Computed values

According to r²SCAN, ErCr6Ge6 in Amm2 (remark: metallic, and in good metals electrons carry most of the heat) has a bulk modulus divided by modulus of rigidity of 1.05, a longitudinal sound velocity of 5.14 km s⁻¹, a S-wave velocity V_S of 3.33 km s⁻¹, a Debye velocity of 3.66 km s⁻¹, a θ_Debye of 435 K and a minimum lattice thermal conductivity κ_min of 1.1 W/m-K.